Computed values

Compound, Space group, Functional, Excess enthalpy over a mechanical mixture of P3m1 InGaAs2 and P3m1 AlGaAs2 [meV atom⁻¹]
AlIn3Ga4As8, P3m1, PBE, 0.403